Compound; Space group; Method; Result
yttrium nickel borocarbide (YNi2B2C); I4/mmm; DFT-r2SCAN; "mean Bader charge (Y) 1.85 e; mean Bader charge (Ni) -0.14 e; mean Bader charge (B) 0.47 e; mean Bader charge (C) -2.52 e"
MgNiP; P-62m; DFT-r2SCAN; "mean Bader charge (Mg) 1.66 e; mean Bader charge (Ni) -0.14 e; mean Bader charge (P) -1.52 e"
C12H16N6O2; C2/c; r2SCAN+rVV10; "mean Bader charge (C) 0.65 e; mean Bader charge (H) 0.15 e; mean Bader charge (O) -1.16 e; mean Bader charge (N) -1.32 e"
Fe2Ni6Rh; C2/m; DFT-r2SCAN; "mean Bader charge (Fe) 0.54 e; mean Bader charge (Ni) -0.10 e; mean Bader charge (Rh) -0.50 e"
GeMgSc; P-62m; DFT-r2SCAN; "mean Bader charge (Sc) 1.40 e; mean Bader charge (Mg) 1.50 e; mean Bader charge (Ge) -2.90 e"
Ni3RhSe4; P-43m; DFT-r2SCAN; "mean Bader charge (Ni) 0.39 e; mean Bader charge (Rh) 0.04 e; mean Bader charge (Se) -0.30 e"
CoGe2Sc; Pbam; DFT-r2SCAN; "mean Bader charge (Sc) 1.51 e; mean Bader charge (Co) -0.26 e; mean Bader charge (Ge) -0.63 e"
Ag2AuBa5O; Cmc21; DFT-r2SCAN; "mean Bader charge (Ba) 1.16 e; mean Bader charge (Ag) -1.41 e; mean Bader charge (Au) -1.52 e; mean Bader charge (O) -1.47 e"
VRuRhPt; Pmmm; DFT-r2SCAN; "mean Bader charge (V) 1.31 e; mean Bader charge (Ru) -0.14 e; mean Bader charge (Rh) -0.34 e; mean Bader charge (Pt) -0.84 e"
AuCuSb2; Amm2; DFT-r2SCAN; "mean Bader charge (Cu) 0.07 e; mean Bader charge (Au) -0.66 e; mean Bader charge (Sb) 0.29 e"
zirconium tetrafluoride (ZrF4); C2/c; DFT-r2SCAN; "mean Bader charge (Zr) 2.95 e; mean Bader charge (F) -0.74 e"
wolframite-type scandium niobate; -; DFT-r2SCAN; "mean Bader charge (Sc) 2.16 e; mean Bader charge (Nb) 2.88 e; mean Bader charge (O) -1.26 e"
CuGeIn2O6; P1; r2SCAN+U; "mean Bader charge (Cu) 1.24 e; mean Bader charge (In) 1.98 e; mean Bader charge (Ge) 2.50 e; mean Bader charge (O) -1.28 e"
Rb6HCl2F3; C2/m; r2SCAN+rVV10; "mean Bader charge (Rb) 0.85 e; mean Bader charge (H) -0.77 e; mean Bader charge (Cl) -0.84 e; mean Bader charge (F) -0.89 e"
La11O24Y5; C2; DFT-r2SCAN; "mean Bader charge (La) 2.09 e; mean Bader charge (Y) 2.22 e; mean Bader charge (O) -1.42 e"
CrO6PbPu; P-31c; r2SCAN+U; "mean Bader charge (Pb) 1.57 e; mean Bader charge (Cr) 1.90 e; mean Bader charge (Pu) 2.71 e; mean Bader charge (O) -1.03 e"
Cu6S8Se4Sn3Zn3; Cm; DFT-r2SCAN; "mean Bader charge (Cu) 0.50 e; mean Bader charge (Zn) 0.90 e; mean Bader charge (Sn) 1.42 e; mean Bader charge (Se) -0.72 e; mean Bader charge (S) -0.88 e"
PScZr; Pnma; DFT-r2SCAN; "mean Bader charge (Sc) 1.24 e; mean Bader charge (Zr) 0.89 e; mean Bader charge (P) -2.13 e"
Rb2PuS3; C2/m; r2SCAN+rVV10; "mean Bader charge (Rb) 0.80 e; mean Bader charge (Pu) 1.98 e; mean Bader charge (S) -1.19 e"
YRh4CuGa2; P4/mmm; DFT-r2SCAN; "mean Bader charge (Y) 1.61 e; mean Bader charge (Rh) -0.65 e; mean Bader charge (Cu) 0.20 e; mean Bader charge (Ga) 0.40 e"
CuWO4; P-1; r2SCAN+U; "mean Bader charge (Cu) 1.31 e; mean Bader charge (W) 3.16 e; mean Bader charge (O) -1.12 e"
FeRu4Ta5; P4/mmm; DFT-r2SCAN; "mean Bader charge (Ta) 1.11 e; mean Bader charge (Fe) -0.68 e; mean Bader charge (Ru) -1.22 e"
Ag3FeO4; I-42m; r2SCAN+U; "mean Bader charge (Ag) 0.79 e; mean Bader charge (Fe) 1.80 e; mean Bader charge (O) -1.04 e"
AgLa6Ni3; P21/m; DFT-r2SCAN; "mean Bader charge (La) 0.95 e; mean Bader charge (Ni) -1.43 e; mean Bader charge (Ag) -1.38 e"